Simulation summary

We ran r2SCAN+rVV10 on a slab model of the tetragonal ZrO₂ (101) surface (P42/nmc, free-standing, 5 cation layers) (H₂O adsorbed on both surfaces at 5 per 45 Å² each, indexed to lattice parameters 3.6, 3.6 and 5.2 Å) (remark: not checked against measurements; some molecules are loosely bound and turn easily; sensitive to the arrangement of H) and found that its effective coordination number in cation layer 1 (counted from the face with the higher vacuum level) is 6.0, its effective coordination number in cation layer 2 (counted from the face with the higher vacuum level) is 6.5, its effective coordination number in cation layer 3 (counted from the face with the higher vacuum level) is 6.5, its effective coordination number in cation layer 4 (counted from the face with the higher vacuum level) is 6.5 and its effective coordination number in cation layer 5 (counted from the face with the higher vacuum level) is 6.0. When an m-HfO₂ (1̄11) slab in vacuum (P21/c, 5 cation layers) (2x1 slab supercell without adsorbates) is calculated with r2SCAN+rVV10 (remark: not checked against measurements), the effective coordination number in cation layer 1 (counted from the surface, mean of both faces) is 5.8, the effective coordination number in cation layer 2 (counted from the surface, mean of both faces) is 6.8 and the effective coordination number in cation layer 3 (counted from the surface, mean of both faces) is 6.7.